Formula; Case; Functional; Remark; Result
the gas-phase reaction MoHCp(CO)3 → MoHCp(CO)2 + CO; -; optB88-vdW//PBE0-D3(BJ); "the same calculation in ωB97M-V missed its lab check; a ground state's spin is unsure"; reaction enthalpy at 298 K 224.5 kJ/mol
pre-reaction complex of the gas-phase protolysis Ga(C2H5)3 + CH3OH → Ga(C2H5)2(CH3O) + C2H6; singlet; r2SCAN-D4//ωB97X-D3(BJ); not checked against measurements; enthalpy at 298 K relative to the separated reactants -54.1 kJ/mol
Au substituted at the Ta position in non-crystalline Ta50N32O18; mean over sites; RPBE on r2SCAN geometries; "not checked against measurements; a learned potential made the glass; only 2 sites gave a value; sites were chosen for an easy hop of the host's atom"; barrier to hop into a neighbouring Ta vacancy 2.08 eV
Chevrel-phase SnMo6Se8; r2SCAN structure; hybrid DFT (HSE06); -; mean Fermi velocity 2.31 ×10⁵ m/s